Calculated properties

Crystal; Functional; Remark; Result
Ni(111) bonded to MgTiO3(10−14); r2SCAN+rVV10 with HSE06 band edges; -; electron Schottky barrier 1.24 eV
In0.4375Al0.3125Ga0.25As/In0.0625Ga0.9375As0.75Sb0.25 on InP(110); HSE06 + SOC; -; "conduction band offset Ec(In0.0625Ga0.9375As0.75Sb0.25) − Ec(In0.4375Al0.3125Ga0.25As) -0.132 eV; valence band offset Ev(In0.4375Al0.3125Ga0.25As) − Ev(In0.0625Ga0.9375As0.75Sb0.25) -0.430 eV; computed bandgap of In0.4375Al0.3125Ga0.25As 1.072 eV; computed bandgap of In0.0625Ga0.9375As0.75Sb0.25 0.511 eV"
largely disordered Ir3Sr electrode on a-Al2O3; r²SCAN; a learned potential made the glass; "work function Φ of the detached electrode 2.572 eV; work of separation W_sep without relaxation 3.173 J/m²"
V/3C-SiC(100); r²SCAN; -; areal energy density of the interface 0.98 J/m²
hexagonal CrSb(10-10) grown on tetragonal SrZnF4(101); r2SCAN+rVV10; this method failed a lab check: work of separation; interface separation energy 1.02 J/m²
HfSe3/WTeSe heterobilayer; r2SCAN+rVV10 with HSE06 band edges; this method failed a lab check: barrier for holes; valence band offset Ev(WTeSe) − Ev(HfSe3) 0.262 eV
a-LaYO3/InGaAs2 interface; r2SCAN with hybrid band edges; "a learned potential made the glass; this method failed its lab check"; "conduction band offset Ec(LaYO3) − Ec(InGaAs2) 2.634 eV; valence band offset Ev(InGaAs2) − Ev(LaYO3) 2.231 eV"
β-(AlxIn1−x)2O3 (x = 0.75)/β-(InxGa1−x)2O3 (x = 0.125) heterojunction (substrate: β-In0.25Ga1.75O3(010)); a dielectric-dependent hybrid + SOC; -; "conduction band offset Ec(β-In0.25Ga1.75O3) − Ec(β-Al1.5In0.5O3) -1.051 eV; computed bandgap of β-Al1.5In0.5O3 5.966 eV; computed bandgap of β-In0.25Ga1.75O3 4.747 eV"
LaGe/BP(001); r2SCAN with HSE06 band edges; this method failed its lab check; "electron Schottky barrier 0.99 eV; hole Schottky barrier 0.96 eV"
orthorhombic LiB3O5(210) deposited on monoclinic BiO2(100); r2SCAN+rVV10 with HSE06 band edges; -; "valence band offset Ev(LiB3O5) − Ev(BiO2) -0.85 eV; conduction band offset Ec(LiB3O5) − Ec(BiO2) 5.26 eV"
tetragonal AlGaAs2(100) [zincblende (110)] grown on cubic GaAs(110); r2SCAN+rVV10; -; "interface separation work (W_sep) 1.86 J/m²; shortest cross-interface distance d_min 2.45 Å; interface dipole potential step -0.06 eV"
largely disordered AlIr electrode on a-Al2O3, with 7 interfacial O atoms per nm²; r²SCAN; "a learned potential made the glass; this method failed its lab check"; effective metal work function 5.035 eV